First-principles data

## an isolated pair of neutral Se and La atoms, lowest electronic state found, spin-unrestricted
scalar-relativistic ωB97M-V results
remark: unlike r2SCAN's
number of spin-up minus spin-down electrons with the atoms 1.1 Å apart: 1

## vanadium–lanthanum neutral-atom pair in isolation, lowest electronic state found, unrestricted calculation
scalar-relativistic PBE0 results
remark: unlike r2SCAN's
number of spin-up minus spin-down electrons with the atoms 1.3 Å apart: 2
number of spin-up minus spin-down electrons with the atoms 1.4 Å apart: 2
number of spin-up minus spin-down electrons with the atoms 1.5 Å apart: 2
number of spin-up minus spin-down electrons with the atoms 1.6 Å apart: 2
number of spin-up minus spin-down electrons with the atoms 1.8 Å apart: 2

## potassium–lutetium neutral-atom pair in isolation, lowest electronic state found, unrestricted calculation
scalar-relativistic Hartree-Fock results
remark: unlike r2SCAN's
number of spin-up minus spin-down electrons with the atoms 0.45 Å apart: 2
number of spin-up minus spin-down electrons with the atoms 0.5 Å apart: 2
number of spin-up minus spin-down electrons with the atoms 0.6 Å apart: 2
number of spin-up minus spin-down electrons with the atoms 0.7 Å apart: 2
number of spin-up minus spin-down electrons with the atoms 0.8 Å apart: 2
number of spin-up minus spin-down electrons with the atoms 0.9 Å apart: 4

## bromine–yttrium neutral-atom pair in isolation, lowest electronic state found, unrestricted calculation
scalar-relativistic CCSD(T) results
remark: unlike r2SCAN's
number of spin-up minus spin-down electrons with the atoms 1 Å apart: 0.00
number of spin-up minus spin-down electrons with the atoms 1.3 Å apart: 2
number of spin-up minus spin-down electrons with the atoms 1.4 Å apart: 0.00

## zirconium–antimony neutral-atom pair in isolation, lowest electronic state found, unrestricted calculation
scalar-relativistic r²SCAN results
number of spin-up minus spin-down electrons with the atoms 0.35 Å apart: 3
number of spin-up minus spin-down electrons with the atoms 0.4 Å apart: 1
number of spin-up minus spin-down electrons with the atoms 0.45 Å apart: 1
number of spin-up minus spin-down electrons with the atoms 0.5 Å apart: 5
number of spin-up minus spin-down electrons with the atoms 0.6 Å apart: 1
number of spin-up minus spin-down electrons with the atoms 0.7 Å apart: 1

## zirconium–lanthanum neutral-atom pair in isolation, lowest electronic state found, unrestricted calculation
scalar-relativistic r²SCAN results
remark: spin-contaminated, so the true ground state's may differ
number of spin-up minus spin-down electrons with the atoms 2.2 Å apart: 1
number of spin-up minus spin-down electrons with the atoms 2.4 Å apart: 1

## magnesium–titanium neutral-atom pair in isolation, lowest electronic state found, unrestricted calculation
scalar-relativistic LDA results
remark: unlike r2SCAN's
number of spin-up minus spin-down electrons with the atoms 1.5 Å apart: 0.00

## lanthanum–thallium neutral-atom pair in isolation, lowest electronic state found, unrestricted calculation
scalar-relativistic Hartree-Fock results
remark: unlike r2SCAN's
number of spin-up minus spin-down electrons with the atoms 0.7 Å apart: 6
number of spin-up minus spin-down electrons with the atoms 0.8 Å apart: 4
number of spin-up minus spin-down electrons with the atoms 1 Å apart: 2
number of spin-up minus spin-down electrons with the atoms 2 Å apart: 2
number of spin-up minus spin-down electrons with the atoms 2.2 Å apart: 2
number of spin-up minus spin-down electrons with the atoms 2.4 Å apart: 4

## antimony–rhenium neutral-atom pair in isolation, lowest electronic state found, unrestricted calculation
scalar-relativistic r²SCAN results
number of spin-up minus spin-down electrons with the atoms 0.4 Å apart: 2
number of spin-up minus spin-down electrons with the atoms 0.5 Å apart: 2
number of spin-up minus spin-down electrons with the atoms 0.6 Å apart: 0.00
number of spin-up minus spin-down electrons with the atoms 0.7 Å apart: 0.00
number of spin-up minus spin-down electrons with the atoms 0.8 Å apart: 0.00
number of spin-up minus spin-down electrons with the atoms 0.9 Å apart: 0.00

## scandium–barium neutral-atom pair in isolation, lowest electronic state found, unrestricted calculation
scalar-relativistic ωB97M-V results
remark: unlike r2SCAN's
number of spin-up minus spin-down electrons with the atoms 0.4 Å apart: 3
number of spin-up minus spin-down electrons with the atoms 0.45 Å apart: 1
number of spin-up minus spin-down electrons with the atoms 1.4 Å apart: 3
number of spin-up minus spin-down electrons with the atoms 2 Å apart: 1
number of spin-up minus spin-down electrons with the atoms 2.2 Å apart: 1
number of spin-up minus spin-down electrons with the atoms 2.4 Å apart: 1

## potassium–iodine neutral-atom pair in isolation, lowest electronic state found, unrestricted calculation
scalar-relativistic LDA results
remark: unlike r2SCAN's
number of spin-up minus spin-down electrons with the atoms 1.3 Å apart: 0.00

## bromine–lead neutral-atom pair in isolation, lowest electronic state found, unrestricted calculation
scalar-relativistic r²SCAN results
number of spin-up minus spin-down electrons with the atoms 1.4 Å apart: 1
number of spin-up minus spin-down electrons with the atoms 1.5 Å apart: 1
number of spin-up minus spin-down electrons with the atoms 1.6 Å apart: 1
number of spin-up minus spin-down electrons with the atoms 1.8 Å apart: 1
number of spin-up minus spin-down electrons with the atoms 2 Å apart: 1
number of spin-up minus spin-down electrons with the atoms 2.2 Å apart: 1

## Ru + Ru system (two neutral atoms in free space), lowest electronic state found, unrestricted calculation
scalar-relativistic Hartree-Fock results
remark: unlike r2SCAN's
number of spin-up minus spin-down electrons with the atoms 2 Å apart: 2

## tin–tungsten neutral-atom pair in isolation, lowest electronic state found, unrestricted calculation
scalar-relativistic CCSD(T) results
remark: unlike r2SCAN's
number of spin-up minus spin-down electrons with the atoms 1.2 Å apart: 0.00
number of spin-up minus spin-down electrons with the atoms 1.6 Å apart: 2
number of spin-up minus spin-down electrons with the atoms 2.2 Å apart: 2

## an isolated pair of neutral Kr and Sr atoms, lowest electronic state found, spin-unrestricted
scalar-relativistic r²SCAN results
number of spin-up minus spin-down electrons with the atoms 3.5 Å apart: 0.00
number of spin-up minus spin-down electrons with the atoms 3.75 Å apart: 0.00
number of spin-up minus spin-down electrons with the atoms 4 Å apart: 0.00

## sodium–gallium neutral-atom pair in isolation, lowest electronic state found, unrestricted calculation
scalar-relativistic ωB97M-V results
remark: unlike r2SCAN's
number of spin-up minus spin-down electrons with the atoms 2.4 Å apart: 0.00
number of spin-up minus spin-down electrons with the atoms 2.6 Å apart: 0.00

## fluorine–chromium neutral-atom pair in isolation, lowest electronic state found, unrestricted calculation
scalar-relativistic Hartree-Fock results
remark: unlike r2SCAN's
number of spin-up minus spin-down electrons with the atoms 0.9 Å apart: 3

## strontium–yttrium neutral-atom pair in isolation, lowest electronic state found, unrestricted calculation
scalar-relativistic LDA results
remark: unlike r2SCAN's
number of spin-up minus spin-down electrons with the atoms 0.6 Å apart: 1
number of spin-up minus spin-down electrons with the atoms 0.7 Å apart: 1
number of spin-up minus spin-down electrons with the atoms 1 Å apart: 1
number of spin-up minus spin-down electrons with the atoms 2.2 Å apart: 1
number of spin-up minus spin-down electrons with the atoms 2.8 Å apart: 3
number of spin-up minus spin-down electrons with the atoms 3 Å apart: 3

## an isolated pair of neutral Co and Cu atoms, lowest electronic state found, spin-unrestricted
scalar-relativistic PBE0 results
remark: unlike r2SCAN's
number of spin-up minus spin-down electrons with the atoms 0.5 Å apart: 0.00
number of spin-up minus spin-down electrons with the atoms 0.9 Å apart: 0.00

## calcium–selenium neutral-atom pair in isolation, lowest electronic state found, unrestricted calculation
scalar-relativistic LDA results
remark: unlike r2SCAN's
number of spin-up minus spin-down electrons with the atoms 1.2 Å apart: 0.00

## niobium–platinum neutral-atom pair in isolation, lowest electronic state found, unrestricted calculation
scalar-relativistic Hartree-Fock results
remark: unlike r2SCAN's
number of spin-up minus spin-down electrons with the atoms 0.35 Å apart: 3
number of spin-up minus spin-down electrons with the atoms 0.45 Å apart: 5
number of spin-up minus spin-down electrons with the atoms 0.7 Å apart: 5

## manganese–mercury neutral-atom pair in isolation, lowest electronic state found, unrestricted calculation
scalar-relativistic CCSD(T) results
remark: unlike r2SCAN's
number of spin-up minus spin-down electrons with the atoms 0.8 Å apart: 1

## strontium–indium neutral-atom pair in isolation, lowest electronic state found, unrestricted calculation
scalar-relativistic ωB97M-V results
remark: unlike r2SCAN's
number of spin-up minus spin-down electrons with the atoms 0.4 Å apart: 1
number of spin-up minus spin-down electrons with the atoms 0.6 Å apart: 3
number of spin-up minus spin-down electrons with the atoms 1.6 Å apart: 1
number of spin-up minus spin-down electrons with the atoms 2.8 Å apart: 1

## argon–gold neutral-atom pair in isolation, lowest electronic state found, unrestricted calculation
scalar-relativistic r²SCAN results
number of spin-up minus spin-down electrons with the atoms 0.7 Å apart: 1
number of spin-up minus spin-down electrons with the atoms 0.8 Å apart: 1
number of spin-up minus spin-down electrons with the atoms 0.9 Å apart: 1
number of spin-up minus spin-down electrons with the atoms 1 Å apart: 1
number of spin-up minus spin-down electrons with the atoms 1.1 Å apart: 1
number of spin-up minus spin-down electrons with the atoms 1.2 Å apart: 1

## an isolated pair of neutral Ru and La atoms, lowest electronic state found, spin-unrestricted
scalar-relativistic Hartree-Fock results
remark: unlike r2SCAN's
number of spin-up minus spin-down electrons with the atoms 0.7 Å apart: 3

## an isolated pair of neutral Ca and Rb atoms, lowest electronic state found, spin-unrestricted
scalar-relativistic r²SCAN results
number of spin-up minus spin-down electrons with the atoms 3.25 Å apart: 1
number of spin-up minus spin-down electrons with the atoms 3.5 Å apart: 1
number of spin-up minus spin-down electrons with the atoms 3.75 Å apart: 1

## boron–cesium neutral-atom pair in isolation, lowest electronic state found, unrestricted calculation
scalar-relativistic r²SCAN results
number of spin-up minus spin-down electrons with the atoms 1.3 Å apart: 2
number of spin-up minus spin-down electrons with the atoms 1.4 Å apart: 2
number of spin-up minus spin-down electrons with the atoms 1.5 Å apart: 2
number of spin-up minus spin-down electrons with the atoms 1.6 Å apart: 2
number of spin-up minus spin-down electrons with the atoms 1.8 Å apart: 2
number of spin-up minus spin-down electrons with the atoms 2 Å apart: 2

## lithium–beryllium neutral-atom pair in isolation, lowest electronic state found, unrestricted calculation
scalar-relativistic CCSD(T) results
remark: unlike r2SCAN's
number of spin-up minus spin-down electrons with the atoms 0.1 Å apart: 1
number of spin-up minus spin-down electrons with the atoms 0.25 Å apart: 1
number of spin-up minus spin-down electrons with the atoms 0.3 Å apart: 1
number of spin-up minus spin-down electrons with the atoms 1.1 Å apart: 1
number of spin-up minus spin-down electrons with the atoms 1.2 Å apart: 1

## hydrogen–lead neutral-atom pair in isolation, lowest electronic state found, unrestricted calculation
scalar-relativistic r²SCAN results
number of spin-up minus spin-down electrons with the atoms 0.07 Å apart: 3
number of spin-up minus spin-down electrons with the atoms 0.1 Å apart: 3
number of spin-up minus spin-down electrons with the atoms 0.125 Å apart: 3
number of spin-up minus spin-down electrons with the atoms 0.15 Å apart: 3
number of spin-up minus spin-down electrons with the atoms 0.2 Å apart: 3
number of spin-up minus spin-down electrons with the atoms 0.25 Å apart: 3

## magnesium–gold neutral-atom pair in isolation, lowest electronic state found, unrestricted calculation
scalar-relativistic LDA results
remark: unlike r2SCAN's
number of spin-up minus spin-down electrons with the atoms 0.45 Å apart: 1
number of spin-up minus spin-down electrons with the atoms 1.1 Å apart: 1

## an isolated pair of neutral Rh and W atoms, lowest electronic state found, spin-unrestricted
scalar-relativistic r²SCAN results
remark: spin-contaminated, so the true ground state's may differ
number of spin-up minus spin-down electrons with the atoms 0.8 Å apart: 3

## nitrogen–lutetium neutral-atom pair in isolation, lowest electronic state found, unrestricted calculation
scalar-relativistic ωB97M-V results
remark: unlike r2SCAN's
number of spin-up minus spin-down electrons with the atoms 0.7 Å apart: 0.00
number of spin-up minus spin-down electrons with the atoms 1.3 Å apart: 0.00
number of spin-up minus spin-down electrons with the atoms 1.4 Å apart: 0.00